DFT results

When the O2 interstitial in amorphous Ga-Zn oxide with a cation ratio of Ga:Zn = 1:1 (void-adjacent site where it sits as triplet O2 in charge state 0, neither O bonded to a metal) is calculated with DD-PBE0 (remark: a learned potential made the glass; not checked against measurements, and a related check on crystals missed; one site in one model), the (0/-1) acceptor level below the conduction band is 1.18 eV.
We ran ωB97M(2)//PBE0-D3(BJ) on the gas-phase reaction Sn(OiPr)4 + NH3 → Sn(NH2)(OiPr)3 + iPrOH (remark: not checked against measurements; the saddle lies below the separated products; the barrier from the reactants' complex may be much higher) and found that its single-step enthalpy of the transition state relative to separated reactants at 298 K is 15.5 kJ mol⁻¹.